Simulation summary

| formula | space group | method | remark | result |
|---|---|---|---|---|
| Nd<sub>8</sub>BiO<sub>4</sub>(AsO<sub>4</sub>)<sub>7</sub> | P1 | HSE06 | 4f moments left out | magnetic moment 0.00 μB/atom |
| Be<sub>2</sub>SiC<sub>2</sub> (203) | P4<sub>2</sub>/nmc | r2SCAN | - | surface energy 1.84 J/m2 |